First-principles data

In<sub>3</sub>Al<sub>3</sub>P<sub>3</sub>Sb<sub>2</sub>As (No. 157)
functional: DFT-LDA
alloy formation enthalpy from the P3m1 parent compounds InAlPAs and InAlPSb: 1.230 meV atom⁻¹